DFT results

La1 N2 O1 Ta1 (Fmmm), +2% strain along the [010] axis, no transverse cell relaxation | PBEsol | strain energy 5.630 meV per atom | uniaxial stress σ (positive in tension) 7.106 GPa